DFT results

DFT-r2SCAN predicts that CaLaCuGaO5 [Cm, no. 8] has a total magnetic moment per atom of 0.00 μB/atom.